DFT results

Compound; System; Method; Remark; Result
adsorbed cyclo[C(CH2CH3)CH2CH2CH2CH] on the Si-terminated NiSi2(111) surface; -; detailed balance with unit sticking on r2SCAN+rVV10//rev-vdW-DF2; the same calculation in rev-vdW-DF2 missed its lab check on binding energies; "log10 of the desorption rate constant in s⁻¹ (200 °C) 6.2; log10 of the desorption rate constant in s⁻¹ (300 °C) 8.4; log10 of the desorption rate constant in s⁻¹ (400 °C) 9.9"
the reaction cyclo[C(C(C)(CH2))CH(O)CHC(C)CHCH]* + O* → cyclo[C(C(C)(CH2))CH(O)CC(C)CHCH]* + OH* on Ru(0001); -; rev-vdW-DF2; not checked against measurements; reaction energy (each species adsorbed separately) 1.60 eV
dissociative electron ionisation of isolated InH3(OH2) (products: InH3, H2O⁺, 2 e⁻); -; CCSD(T)//ωB97X-D3(BJ); not checked against measurements; thermochemical threshold energy at 0 K 12.97 eV
product-complex minimum on the gas-phase potential energy surface for WF6 + HOSiH2OSiH2OH → W(OSiH2OSiH2OH)F5 + HF; "singlet; second reactant: a molecular model of a pair of neighbouring silanols; surface modeled: silica"; ωB97X-D3(BJ); -; "H-F distance (bond that the reaction forms) 0.95 Å; H-F Mayer bond order (bond that the reaction forms) 0.89"
fluorinated anatase TiO2(101) with an F coverage of 10.3 nm⁻²; reaction Ti* + 4 F* + HCl(g) → Ti vacancy + TiF3Cl(g) + HF(g) at a top Ti atom (originally bonded to 4 O and 2 F), 1.16 nm² surface cell; rev-vdW-DF2//r2SCAN+rVV10; r2SCAN+rVV10 missed its lab check on which materials etch; overall reaction energy per atom removed 3.10 eV
Σ3 (112)[1-10] symmetric tilt grain boundary in L12 Al3Sc; -; PBEsol; "not checked against measurements; the cut leaves faces that lie above the crystal's plain ones"; work of separation 2.61 J/m²
reaction NH2NH* → NH2* + NH* on β-Mo2N(001); -; non-spin-polarized r2SCAN+rVV10//rev-vdW-DF2 in VASP; "the same calculation in rev-vdW-DF2 missed its lab check; these minima needn't be the lowest"; "forward barrier from the local minimum just before the transition state 0.664 eV; reverse barrier from the local minimum just after the transition state 1.848 eV"
gas-phase reaction RhI3 + NH3 → RhI2(NH2) + HI; -; ωB97M-V//PBE0-D3(BJ); "not checked against measurements; the saddle lies below the separated products; the barrier from the reactants' complex may be much higher"; "activation enthalpy at 298 K (one step, from separated reactants) 58.4 kJ/mol; Gibbs energy of activation at 298 K and 1 bar (one step, from separated reactants) 99 kJ/mol; Gibbs energy of activation at 500 K and 1 bar (one step, from separated reactants) 127 kJ/mol; Gibbs energy of activation at 700 K and 1 bar (one step, from separated reactants) 154 kJ/mol"